When the IrO(chd)* → Ir(chd)* + O* step on the (100) facet of Ir (chd: 1,3-cyclohexadiene) is calculated with r2SCAN+rVV10//rev-vdW-DF2 (remark: the same calculation in rev-vdW-DF2 missed its lab check), the activation barrier from the adsorbed reactant is 0.62 eV.
When an In atom (bonded to 6 O at 2.12 to 2.35 Å) in a-In-Zn-O (cation ratio In:Zn = 2:1) (pristine, quenched model 5) is calculated with r2SCAN with semicore states (remark: such values missed their lab check, which had only other elements; a learned potential made the glass), the quadrupole coupling C_Q of ¹¹⁵In is 144 MHz.
We ran HSE06 on Tc on Zr's site in monoclinic ZrO2 (space group P21/c) (charge -1, spin 1, about C1 symmetry, nucleus: O with 2 Zr at 2.00 to 2.13 Å and 1 Tc at 2.02 Å, 2.02 Å from the atom with the most spin) and found that its isotropic ¹⁷O hyperfine coupling a is 0.20 MHz, its axial ¹⁷O hyperfine coupling b (A∥ = a + 2b) is -2.83 MHz, its quadrupole coupling eQVzz/h of ¹⁷O is -2.41 MHz, its field-gradient asymmetry η is 0.64, its net spin on the atom (in its Voronoi cell) is 0.036 electrons and its net p spin on the atom (in its PAW sphere) is 0.011 electrons.
When gaseous Se(vinyl) (name: vinylselenium) is calculated with binary-encounter-Bethe (BEB) theory on Hartree-Fock orbitals with an ωB97M-V threshold (remark: this method missed its lab check), the peak total electron-impact ionization cross section is 8.89 Å².
We ran r2SCAN on one additional N atom incorporated in an amorphous Ru70Ta30 matrix (zero-point energy omitted, average of the model structures) (remark: not checked against measurements; for H in metallic glasses such barriers are mostly above the measured ones; a learned potential made the glass) and found that its activation energy of permeation (per atom, from N2 gas) is 0.59 eV.
We ran PBEsol on r2SCAN geometries on sodium hopping between interstitial positions in Ti3SiC2 (titanium silicocarbide) (space group P63/mmc) (remark: not checked against measurements) and found that its migration barrier (within the (001) plane) is 0.22 eV, its upper bound on the migration barrier (in all three dimensions) is 6.40 eV and its solution energy at the highest saddle (against bulk Na) is 4.11 eV.
We ran r2SCAN+rVV10 on the etch step (*O)2SiF2 + ClF3(g) → (*O)SiF3 + *OClF2 (ClF3 breaking the Si-O back bond; once the site has reacted with 1 HF) on a-SiO2 surface at a coverage of 4.1 F nm⁻² (at the Si atom initially bonded to two F (1.56, 1.57 Å) and two O (1.60, 1.60 Å), 1.60 Å bond cleaved, 1.45 nm² surface cell) (remark: one patch of a glass that a learned potential made; one site of one small amorphous model; the surface is metastable, as it has a lower form; charges from the smooth valence density) and found that its total Bader charge of the atoms that came from the gas (at the transition state) is -0.25 e and its total Bader charge of the atoms that came from the gas (with the products adsorbed) is -0.44 e.
We ran r2SCAN on an O atom (bonded to 2 In and 2 Ga; 3.54 Å from the defect) at an O vacancy holding one H (charge -1; as H on metal; the missing O was bonded to 1 In, 1 Ga and 2 Zn; nearest metals Zn at 1.8 Å, Zn at 1.9 Å, Ga at 2.1 Å, In at 2.4 Å and In at 3.4 Å) in non-crystalline In–Ga–Zn oxide with [In]:[Ga]:[Zn] = 2:3:1 (remark: such values missed their lab check; a learned potential made the glass; metals trap two of the electrons, and in HSE06 such forms are almost never as stable as charge +1) and found that its quadrupole coupling C_Q of ¹⁷O is 3.03 MHz and its field-gradient asymmetry η is 0.49.
When one Sn atom filling a single Ru vacancy in the uppermost plane of the Al/Ru-terminated RuAl (110) facet is calculated with RPBE on rescaled rev-vdW-DF2 geometries (remark: the same calculation in rev-vdW-DF2 missed its lab check on pure metals), the substitution energy (Sn taken from solid α-Sn, Ru returned to solid Ru) is -0.86 eV and the segregation energy (from the like site 4.2 Å deep, negative if this site is favored) is -2.33 eV.
We ran binary-encounter-Bethe (BEB) theory on Hartree-Fock orbitals with an ωB97M-V threshold on gaseous OsCl4 (name: osmium tetrachloride) (remark: not checked against measurements; a ground state's spin is unsure) and found that its total electron-impact ionization cross section at 12 eV is 0.240 Å² and its total electron-impact ionization cross section at 15 eV is 1.59 Å².
When substitutional silicon on the aluminum site adjacent to substitutional gallium on the aluminum site (Si(Al)–Ga(Al)) in AlN (aluminium nitride) (charge -1, atom: N with 1 Si at 1.68 Å, 2 Al at 1.88 Å and 1 Ga at 2.18 Å, 1.7 Å from the defect) is calculated with r2SCAN, the Bader charge of N (ground state) is -2.31 e and the change in the Bader charge of N (from the perfect crystal) is 0.10 e.
We ran HISS on a V_O defect in the vicinity of the interface between Al2O3 and the As-terminated (001) surface of GaAs (2.2 Å into amorphous Al2O3 from interface 1, the upper As-terminated GaAs(001) face against Al2O3, site bonded to 4 Al) (remark: one site in one model; a nearby site is lower; a lower state of another sort isn't counted; includes a wider rearrangement of the stack; not converged with the cell's size; a lower structure may be missing; the same calculation in HSE06 missed its lab check) and found that its transition level above valence band of GaAs (+2/0) is 0.41 eV.
We ran r2SCAN on a Ga atom (with a share of the trapped electrons; neighbours O at 1.97, 1.97, 2.04 and 2.08 Å; nearest metal Ga at 2.44 Å; 2.24 Å from the defect) at interstitial H (charge -1; as a hydroxyl; nearest metals Ga at 2.2 Å, Zn at 2.5 Å, Ga at 2.5 Å, Ga at 2.7 Å and Ga at 3.1 Å) in a-Ga-Zn-O (cation ratio Ga:Zn = 5:1) (remark: a learned potential made the glass; metals trap two of the electrons; includes a lasting rearrangement of the glass) and found that its gain of s electrons in the atom's sphere (relative to the same atom without the defect) is 0.06.
When interstitial As in zinc-blende GaP (space group F-43m) (charge -1, no free-carrier scattering, 1e20 defects/cm³) is calculated with HSE06 (partly with r2SCAN force constants) + T-matrix and Boltzmann transport (remark: the same calculation in r2SCAN missed its lab check on dopants that give free carriers; the defect's scattering is probably a little low; from a small supercell, whose images affect the defect strongly), the lattice thermal conductivity at 300 K (free paths limited by boundaries to 20 nm) is 5.50 W/(m K), the lattice thermal conductivity at 300 K (free paths limited by boundaries to 100 nm) is 9.79 W/(m K) and the lattice thermal conductivity at 300 K (free paths limited by boundaries to 1000 nm) is 14.4 W/(m K).
When an O atom (bonded to 1 In, 1 Ga and 2 Zn; 3.18 Å from the defect) at two interstitial H from a split H2 (charge 0; as one H on metal and a hydroxyl; the metals nearest to either H are In at 1.9 Å, Zn at 2.4 Å, Zn at 2.4 Å, Zn at 2.5 Å and Zn at 2.5 Å) in amorphous In-Ga-Zn oxide (In:Ga:Zn = 2:1:2) is calculated with LAK on r2SCAN geometries (remark: such values missed their lab check; a learned potential made the glass), the quadrupole coupling C_Q of ¹⁷O is 2.39 MHz.
When the reaction MoF5* → MoF4* + F* on Mo(110) precovered with 10.7 NH per nm² (1.12 nm² cell) is calculated with harmonic transition-state theory on r2SCAN+rVV10//rev-vdW-DF2 (remark: the same calculation in rev-vdW-DF2 missed its lab check on clean surfaces' barriers; the barrier may be too high, as the path starts above the reactants' lowest state; the saddle has no imaginary mode on a rigid slab; the layer rearranges into a higher form than its reference, and a lower one may exist; may be too fast, as any rise to the separated fragments isn't counted), the log10 of the reaction probability per collision from the gas (300 °C, if the layer doesn't block it) is 0.0.
We ran HSE06 on a C dangling bond (backed by three Si) with added H near the interface of SiO2 on the polar faces of 4H-SiC (model 4) (0.9 Å into the 4H-SiC from interface 2, the C face, (000-1), of 4H-SiC against SiO2) (remark: one site in one model; a lower structure may be missing; this method missed its lab check) and found that its binding energy (positive if bound) relative to a free H atom (charge 0 before and after) is 4.41 eV, its binding energy (positive if bound) relative to a free H atom (Fermi level at the VBM of 4H-SiC) is 4.41 eV, its binding energy (positive if bound) relative to a free H atom (Fermi level at mid-gap of 4H-SiC) is 4.41 eV and its binding energy (positive if bound) relative to a free H atom (Fermi level at the CBM of 4H-SiC) is 3.04 eV.
When manganese hopping between interstitial positions in HfC (hafnium monocarbide) (space group Fm-3m) is calculated with r2SCAN, the Bader charge of Mn (in the lowest state) is 0.65 e, the magnetic moment of Mn (in the lowest state) is 2.34 μB, the relaxation volume (in the lowest state) is 18.7 Å³, the shortest Mn-C distance (in the lowest state) is 1.95 Å and the shortest Mn-Hf distance (in the lowest state) is 2.36 Å.
We ran r2SCAN on an O atom (bonded to 1 Ga and 3 Zn; 2.91 Å from the defect) at an O vacancy holding two H (charge 0; as two H on metals; the missing O was bonded to 1 Ga and 3 Zn; nearest metals Zn at 1.7 Å, Zn at 2.0 Å, Ga at 2.3 Å, Zn at 2.9 Å and Ga at 3.2 Å) in amorphous In-Ga-Zn oxide (In:Ga:Zn = 1:3:2) (remark: such values missed their lab check; a learned potential made the glass; the sign means little, as η is near 1) and found that its quadrupole coupling C_Q of ¹⁷O is 2.79 MHz and its field-gradient asymmetry η is 0.97.
We ran RPBE//rev-vdW-DF2 on the reaction Rh(Cp)* → Rh(cyclo[CCHCHCHCH])* + H* on Si-terminated MnP-type RhSi(011) (axes b < a < c) precovered with 15.2 Si per nm² (1.58 nm² cell) (remark: the surface itself rearranges; an adsorbed state may be short-lived) and found that its reverse activation barrier from the separately adsorbed products is 1.98 eV.
When the beryllium interstitial (Be(i)) in TaN (tantalum mononitride) (space group P-6m2) is calculated with optB86b-vdW on r2SCAN geometries (remark: not checked against measurements), the solution energy (against bulk Be) is 3.07 eV.
When a Ga atom (bonded to 4 O; 3.90 Å from the defect) at an O vacancy holding two H (charge +2; as one H on metal and a hydroxyl; the missing O was bonded to 3 In and 1 Ga; nearest metals In at 2.1 Å, Ga at 2.2 Å, In at 2.2 Å, In at 2.5 Å and In at 3.4 Å) in a-In-Ga-O (cation ratio In:Ga = 3:1) is calculated with HSE06 on r2SCAN geometries (remark: such values missed their lab check; a learned potential made the glass), the quadrupole coupling C_Q of ⁷¹Ga is -16.3 MHz.
When the recoil ejection of N from the surface of initially bare Cu(111), then modified (added N: 4.6 per nm²) (kick along the outward normal to the N atom, which has 4 N-Cu bonds to the surface and lies 0.03 Å below the highest atom, 0.66 nm² cell at 0 K, one trajectory after a recoil of 5.551 eV) is calculated with r2SCAN molecular dynamics, the gain in potential energy (at 6.31 fs) is 0.88 eV, the gain in potential energy (at 13.8 fs) is 2.82 eV, the gain in potential energy (at 24.16 fs) is 4.00 eV, the gain in potential energy (at 35.41 fs) is 4.40 eV, the gain in potential energy (at 51.41 fs) is 4.65 eV and the gain in potential energy (at 71.06 fs) is 4.80 eV.
We ran LAK on r2SCAN geometries on a Zn atom (bonded to 4 O; 2.27 Å from the defect) at an O vacancy holding two H (charge 0; as two H on metals; the missing O was bonded to 2 Ga and 1 Zn; nearest metals Ga at 1.8 Å, Ga at 1.9 Å, Zn at 2.4 Å, Zn at 2.6 Å and Ga at 3.4 Å) in a-Ga-Zn-O (cation ratio Ga:Zn = 1:1) (remark: such values missed their lab check; a learned potential made the glass; includes a lasting rearrangement of the glass; the sign means little, as η is near 1) and found that its quadrupole coupling C_Q of ⁶⁷Zn is -18.1 MHz.